First-principles data

crystal, space group, system, theory, remark, result, measured
ZrSiC₂, P3m1, -, HSE06, doubtful: it includes the strain energy of another functional's geometry, formation energy -0.06 eV atom⁻¹, -
KAu (potassium auride), Fm-3m, -, r2SCAN, -, calculated minimum direct energy gap 2.549 eV, -
TiSrBaS₄, P2₁/m, -, r2SCAN, -, formation energy -2.12 eV atom⁻¹, -
Ag₄Ti₃Sc, I4mm, -, PBEsol, -, DOS near EF (about ±0.2 eV) 0.682 states/eV per atom; Hill shear modulus 51.47 GPa; isotropic Young's modulus in the Voigt–Reuss–Hill (VRH) scheme 134.8 GPa; elastic stiffness constant C11 204.5 GPa; elastic stiffness constant C12 47.29 GPa; elastic stiffness constant C13 102.3 GPa, -
Hg3Mg3S5Te, P3m1, -, r2SCAN, without LO-TO splitting, highest-frequency Γ mode without LO–TO splitting 378 cm-1, -
AgScSe₂, P-42₁m, -, r2SCAN, -, formation energy -1.26 eV atom⁻¹, -
C40 CrSi2, P6222, at 15 GPa, r2SCAN, -, calculated energy gap 0.60 eV, CrSi2 (P6222) at ambient pressure: band gap 0.3 eV (300 K)
Ga2O3, R-3, -, PET-OMAD-S (machine-learned potential), -, bulk modulus 170 GPa, "Ga2O3 (β, C2/m): bulk modulus 185 GPa (Voigt average from measured single-crystal stiffnesses)"
Ta3Mo5, P4/mmm, -, PET-MAD-S 1.6 (machine-learned potential), -, cell volume per atom 16.5 Å3/atom, -
Sr₃BaO₄, Pm-3m, biaxially strained by -2% in the (001) plane, rigid-ion Morse (force field), -, strain energy 8.578 meV/atom; direction-averaged in-plane stress σip (positive for tension) -4.031 GPa, -
Rb2KIrCl6, I4/m, -, PBEsol, -, formation energy -1.45 eV atom⁻¹, -
AlIn₂Zr₃, P4/mmm, -, HSE06, -, cell volume per atom 20.9 Å3/atom, -
GaMn₂LiO₄, I-42m, -, mBJ, not the ground state, magnetic moment 1.25 μB/atom, -
rhombohedral trinickel carbide, -, biaxially strained by +1.2% in the (0001) plane, r2SCAN, -, DOS near EF (about ±0.2 eV) 0.617 states/eV per atom; strain energy 2.413 meV/atom; direction-averaged in-plane stress σip (positive for tension) 3.363 GPa, -
Al₆WTaTi₄, C2/m, -, r2SCAN, -, average bond length from Ta to its 12 closest atoms 2.820 Å; average bond length from W to its 12 closest atoms 2.808 Å, -
KHI₂, I4/mcm, biaxially strained by +3% in the (001) plane, r2SCAN, -, strain energy 5.511 meV/atom; direction-averaged in-plane stress σip (positive for tension) 0.802 GPa, -